DFT results

| crystal | symmetry | case | theory | remark | result |
|---|---|---|---|---|---|
| wurtzite ZnO | P63mc | Ir at the Zn position, spin magnetic moments of 0 and 1 μB in charge states +3 and +2, respectively | DFT-r2SCAN | one charge would lose its carrier to a band; from an extrapolated curve; such barriers missed their lab check, and real ones can be far lower | classical electron trapping barrier from configuration-coordinate potential energy curves, defect charge +3 before capture 0.05 eV |
| adsorbate-free θ-phase TaN(0001) with Ta as the top layer | - | ordered monolayer of the phosphonic acid C6H7O3P (R-PO(OH)2 → RPO3H* + ½ H2, R = phenyl), 4.48 × 10¹⁴ molecules/cm², 2 per cell | BEEF-vdW on rev-vdW-DF2 geometries | this kind of calculation missed its lab check; such changes were mostly too negative; a packing with broken molecules is lower, so the layer may not last | work function shift relative to the uncoated surface -3.17 eV |
| isolated Ta_ad on Al(111) (biaxial tension, ε = 1.5%) | - | - | r2SCAN+rVV10 | not checked against measurements; the adatom is metastable, as it's lower once it enters or rearranges the surface | minimum activation energy for surface diffusion by hopping 0.227 eV; exchange diffusion barrier with a surface atom 0.204 eV |
| ordered GeSe0.75S0.25 | P-1 | P at the Se position, ordered compound, not a random alloy, Wyckoff site 2i, 3 × Ge at d_avg = 2.56 Å | DFT-HSE06 | a charge may not be stable; a further charge may be stable; not checked against measurements | highest stable charge q 1 e; lowest thermodynamically stable charge state -1 e |